DFT results

According to HSE, TiCuZnCd (Pmmm, #47) has a calculated band-gap energy of 0.00 eV.
At the evGW@r²SCAN level, CsSnH (Ama2) (+1.5% shear strain between [010] and [100]) shows a calculated band-gap energy of 1.72 eV.
At the HSE level, Ta4ZrTi3Si4 (C2/m, #12) shows a calculated band-gap energy of 0.00 eV.
At the DSH level, Ba3SSe2 (Immm, #71) (at the lattice parameters of Sr3SSe2) shows a calculated band-gap energy of 2.82 eV.
According to SCAN, Hf2Si (I4/mcm, #140) has a calculated band-gap energy of 0.00 eV.
At the HSE12 level, V6WSi (Pm-3, #200) shows a calculated band-gap energy of 0.00 eV.
At the HSE level, CsIn4I5 (I4/m, #87) shows a calculated band-gap energy of 2.52 eV.
According to HISS, Cd2ZrN2 (P-3m1) has a calculated band-gap energy of 0.00 eV.